First-principles data

Crystal & Space group & Theory & Remark & Result \\
\hline
BaTl2Se2O8 & R-3m & SOGGA & - & formation energy -1.26 eV per atom \\
LiRuO3 & R-3 & DFT-PBEsol & doubtful: the gap is so narrow that the bands may be crossed or inverted & calculated band gap 0.02 eV \\
Hf4NbWN6 & Amm2 & DFT-PBEsol & - & lowest optical phonon at the zone centre (negative if imaginary) 125.4 cm⁻¹ \\
C6Br3F3 & C2/c & DFT (LDA) & doubtful & hole mass (harmonic mean over directions) 2.983 m_e \\